DFT results

Task: estimate the r2SCAN+rVV10 result for MgPd9P12 (magnesium palladium phosphide) (P2_1/c, No. 14) (spin polarization neglected).
Answer: theoretical density 6.30 g/cc, E_coh 4.30 eV per atom and electronic density of states at the Fermi level N(EF) 0.166 per eV per atom

Task: estimate the r2SCAN result for NbCoB (Pnma).
Answer: theoretical density 8.30 g/cc, decomposition energy (negative if stable) 47 meV per atom, E_coh 6.30 eV per atom and electronic density of states at the Fermi level N(EF) 0.67 per eV per atom

Q: What does r2SCAN give for Ba2CuTiN3 (barium copper titanium nitride) (Pmma, No. 51)?
A: The theoretical density is 5.43 g/cc and the E_coh is 4.88 eV per atom.

Task: estimate the r2SCAN result for Sr3TaO5 (strontium tantalum oxide) (Immm, No. 71).
Answer: theoretical density 6.17 g/cc, decomposition energy (negative if stable) 127 meV per atom, E_coh 6.05 eV per atom and electronic density of states at the Fermi level N(EF) 0.21 per eV per atom

Q: What does r2SCAN give for LaCoGe (lanthanum cobalt germanide) (I4_1md, No. 109)?
A: The theoretical density is 6.85 g/cc, the decomposition energy (negative if stable) is 109 meV per atom, the E_coh is 4.70 eV per atom and the electronic density of states at the Fermi level N(EF) is 0.61 per eV per atom.

Q: What does r2SCAN+rVV10 give for NaRh2NbO6 (sodium rhodium niobium oxide) (Pnma, No. 62)?
A: The theoretical density is 6.18 g/cc, the decomposition energy (negative if stable) is 40 meV per atom and the E_coh is 5.49 eV per atom.

Experimentally, In (I4/mmm) has a cohesive energy of 2.49 eV per atom (sublimation energy). Experimentally, In (face-centred tetragonal, I4/mmm) has a density of 7.31 g/cm³ (293 K).
Q: What does r2SCAN give for In (P6/mmm, No. 191) (spin polarization neglected)?
A: The theoretical density is 7.04 g/cc, the E_coh is 2.38 eV per atom and the electronic density of states at the Fermi level N(EF) is 0.553 per eV per atom.

Q: What does r2SCAN give for Mn2Co4Ga intermetallic (Immm, No. 71)?
A: The theoretical density is 8.55 g/cc, the decomposition energy (negative if stable) is 9 meV per atom, the E_coh is 4.21 eV per atom and the electronic density of states at the Fermi level N(EF) is 0.58 per eV per atom.

Task: estimate the r2SCAN+U result for Fe2MoO6 (iron molybdenum oxide) (Pbcn, No. 60).
Answer: theoretical density 5.32 g/cc and decomposition energy (negative if stable) 36 meV per atom

Task: estimate the r2SCAN+U result for YMnInO5 (yttrium manganese indium oxide) (Pbam, No. 55).
Answer: theoretical density 5.90 g/cc and decomposition energy (negative if stable) 29 meV per atom

Task: estimate the r2SCAN+rVV10 result for Al2GeSn2Te8Zn7 (P-4m2, No. 115).
Answer: theoretical density 5.30 g/cc, decomposition energy (negative if stable) 39 meV per atom and E_coh 2.88 eV per atom

Task: estimate the r2SCAN+rVV10 result for Co2Al2S5 (cobalt aluminum sulfide) (I-4m2, No. 119).
Answer: theoretical density 3.53 g/cc, decomposition energy (negative if stable) 33 meV per atom and E_coh 4.55 eV per atom

Q: What does r2SCAN+rVV10 give for Sc2Sn3N4 (scandium tin nitride) (P-3m1, No. 164)?
A: The theoretical density is 5.30 g/cc, the decomposition energy (negative if stable) is 263 meV per atom and the E_coh is 4.97 eV per atom.

Measurements on NiS2 (Pa-3) find a density of 4.435 g/cm³ (300 K).
Q: What does r2SCAN+rVV10 give for pyrite-type NiS2 (Pa-3, No. 205)?
A: The theoretical density is 4.49 g/cc and the E_coh is 4.15 eV per atom.

Q: What does r2SCAN give for TlTaO3 (thallium tantalum oxide) (P4mm, No. 99)?
A: The theoretical density is 8.95 g/cc and the E_coh is 6.12 eV per atom.

Task: estimate the r2SCAN+rVV10 result for BrH4Mn2Rh (P-4m2, No. 115).
Answer: theoretical density 4.31 g/cc, decomposition energy (negative if stable) 180 meV per atom and E_coh 3.13 eV per atom

Task: estimate the PBEsol result for Li2Co2Rh2Ga5 intermetallic (Cmcm, No. 63).
Answer: theoretical density 8.10 g/cc, decomposition energy (negative if stable) 50 meV per atom and electronic density of states at the Fermi level N(EF) 0.49 per eV per atom

Task: estimate the r2SCAN result for Cs3Ag3Bi2 (Cmcm).
Answer: theoretical density 5.90 g/cc and E_coh 2.22 eV per atom

Q: What does r2SCAN give for ZnMoN2 (zinc molybdenum nitride) (P6_3/mmc, No. 194)?
A: The theoretical density is 7.96 g/cc and the E_coh is 4.58 eV per atom.

Measurements on VF3 (R-3c) find a density of 3.363 g/cm³ (hexagonal).
Task: estimate the r2SCAN+U result for VF3 (vanadium fluoride) (R-3c, No. 167).
Answer: theoretical density 3.58 g/cc

In the lab, MgTe (phase not stated) shows a cohesive energy of 571 kJ/mol (heats of formation). In the lab, MgTe (wurtzite, P63mc) shows a density of 3.85 g/cm³.
Q: What does r2SCAN+rVV10 give for B1 MgTe?
A: The theoretical density is 4.85 g/cc, the decomposition energy (negative if stable) is 36 meV per atom and the E_coh is 3.15 eV per atom.

Q: What does r2SCAN+rVV10 give for BCo2PSe6 (P-1, No. 2)?
A: The theoretical density is 5.56 g/cc, the decomposition energy (negative if stable) is -17 meV per atom and the E_coh is 3.94 eV per atom.

Q: What does r2SCAN give for Nd2NiPtO6 (neodymium nickel platinum oxide) (P2_1/c, No. 14)?
A: The theoretical density is 8.74 g/cc and the decomposition energy (negative if stable) is -17 meV per atom.

Q: What does r2SCAN give for Ca4SnO5 (calcium tin oxide) (P2_1/c, No. 14)?
A: The theoretical density is 3.77 g/cc, the decomposition energy (negative if stable) is 82 meV per atom and the E_coh is 5.38 eV per atom.

Task: estimate the r2SCAN result for CoCrP3PdSr (Pc, No. 7).
Answer: theoretical density 5.55 g/cc, decomposition energy (negative if stable) 78 meV per atom, E_coh 4.19 eV per atom and electronic density of states at the Fermi level N(EF) 0.44 per eV per atom

Q: What does r2SCAN+rVV10 give for TaCo2As3 (tantalum cobalt arsenide) (Pn-3m, No. 224)?
A: The theoretical density is 9.42 g/cc, the decomposition energy (negative if stable) is 280 meV per atom, the E_coh is 4.69 eV per atom and the electronic density of states at the Fermi level N(EF) is 0.89 per eV per atom.

Task: estimate the r2SCAN result for Sr4CoP3 (strontium cobalt phosphide) (P2_1/m, No. 11).
Answer: theoretical density 3.71 g/cc and E_coh 3.78 eV per atom

Q: What does r2SCAN+U give for Ni2TiO5 (nickel titanium oxide) (P-1, No. 2)?
A: The theoretical density is 4.75 g/cc.

Q: What does r2SCAN give for CaLaO2 (P-3m1)?
A: The theoretical density is 4.53 g/cc and the E_coh is 5.90 eV per atom.

Q: What does r2SCAN give for InVF6 (indium vanadium fluoride) (R-3, No. 148)?
A: The theoretical density is 4.29 g/cc, the decomposition energy (negative if stable) is 5 meV per atom and the E_coh is 4.56 eV per atom.

Task: estimate the r2SCAN+U+rVV10 result for Rb4MnCl6 (rubidium manganese chloride) (R-3c, No. 167).
Answer: theoretical density 3.03 g/cc and decomposition energy (negative if stable) -4 meV per atom

Task: estimate the r2SCAN+rVV10 result for C2F4O4S (P2_1/c, No. 14).
Answer: theoretical density 2.32 g/cc, decomposition energy (negative if stable) 191 meV per atom and E_coh 4.48 eV per atom